bare, unpassivated (110) RuAl, surface Ru atom (bonded to 6 Al and 4 Ru, and to 2 Br of the adsorbate; 0.3 Å above the adsorbate-free surface's top heavy atom) beside reacted SiBr4 (split into BrSi (on Ru), 2 × Br (on Al and Ru) and Br (on Ru)), at a coverage of 1.00/nm² | PBEsol ΔSCF on r2SCAN+rVV10 geometries (remark: its lab check passed, but had no case like this; other products may be lower) | E_B(Ru 3d5/2) − E_B(substrate Ru 3d5/2): 0.25 eV